Calculated properties

Calculations on cubic Ba₂AsTaO₆ in Fm3̄m with MACE-MPA-0 (machine-learned potential) (remark: without LO-TO splitting) yield an ω_max(Γ) of 719 1/cm.
With DFT-r2SCAN, we obtain for BaPbO3 in R-3 (remark: without LO-TO splitting) an ω_max(Γ) of 536 1/cm.
Calculations on orthorhombic Pd₂B in Pnnm with DFT-r2SCAN (remark: without LO-TO splitting) yield an ω_max(Γ) of 572 1/cm.
Calculations on Mn5Rh in P-62m with DFT-PBEsol (remark: without LO-TO splitting) yield an ω_max(Γ) of 282 1/cm.